Simulation summary

According to r2SCAN, N_i in RuTi (Pm-3m) (under 1 bar of N2, if no compound forms) (remark: not checked against measurements; beyond the dilute limit, so only a formal value) has a log10 of the solubility in N atoms per host atom (100 °C) of -1.5.